Simulation summary

[EAM (force field)] Ti3TaW4(100) [#35], 7.9 Å thick layer: surface energy γ = 2.31 J m-2